Calculated properties

| Formula | Symmetry | Theory | Result |
|---|---|---|---|
| monoclinic GaAgTeS | Cc | r2SCAN+rVV10 | K_0 58 GPa |
| monoclinic Al₄Y₂Sr₆O₁₅ | P2/c | DD-r2SCANH with spin-orbit coupling | DD-r²SCANH E_g(min. direct) − E_g(fundamental) 0.00 eV |